Computed values

Within PBE0-D3(BJ), gaseous AsMe2(NHtBu) is found to have a closest As-C separation between the central atom and its ligands of 1.955 Å, a longest center-to-ligand As-C distance of 1.969 Å, an As-N bond distance, center to ligand of 1.857 Å, an intrinsic atomic orbital (IAO) charge of the central As atom of 0.68 e and a QTAIM charge on the central As of 1.11 e.

gaseous AsMe2Ph (name: dimethyl(phenyl)arsine) was studied in ωB97X-D3(BJ), where its shortest distance from the central arsenic atom to a ligand carbon atom equals 1.952 Å, its longest As(center)–C(ligand) distance equals 1.957 Å, its smallest C–As–C bond angle equals 97 ° and its widest C–As–C angle equals 99 °.

gaseous AsEt2⁺ (singlet, cation of: diethylarsenic) was studied in ωB97X-D3(BJ), where its shortest distance from the central arsenic atom to a ligand carbon atom equals 1.910 Å, its longest As(center)–C(ligand) distance equals 1.930 Å and its θ(C–As–C) equals 100 °.